Computed values

[DFT-r2SCAN] C1 Co2 P2 Sr2 [C2/m]: net magnetic moment = 0.00 μB per atom
[r2SCAN+U] F19 Fe10 O1 [Amm2]: net magnetic moment = 0.03 μB per atom
[DFT-r2SCAN] Li3CeP2 [P-3m1]: net magnetic moment = 0.17 μB per atom
[r2SCAN+U] Bi1 Ni1 O6 Sb1 [P4_2nm]: net magnetic moment = 0.00 μB per atom